DFT results

Sr$_{2}$FeNbO$_{6}$ (space group P4/mmm, No. 123) by LAK => average DOS within approximately ±0.2 eV of the Fermi level 0.099 states/eV per atom, spin polarisation near the Fermi level -36.17 %, largest local magnetic moment (spin contribution) 4.138 Bohr magnetons
K$_{2}$Al$_{3}$Ga$_{3}$ (space group R3m, No. 160), with the lattice vectors of K$_{2}$In$_{3}$Ga$_{3}$ by PBE+D3 => average DOS within approximately ±0.2 eV of the Fermi level 0.267 states/eV per atom